1. pre-reactive complex for the protonolysis reaction Pt(OH)F5 + H2O → Pt(OH)2F4 + HF in the gas phase, S = 1: ωB97X-D3(BJ) distance between the Pt and F atoms whose bond is broken in the reaction 1.97 Å, bond order (Mayer) of the Pt–F bond broken on going from reactants to products 0.56, distance between the H and O atoms whose bond is broken in the reaction 1.06 Å, bond order (Mayer) of the H–O bond broken on going from reactants to products 0.76, d(Pt–O) for the bond formed by the reaction 3.05 Å, Pt–O Mayer BO (bond made in the reaction) 0.03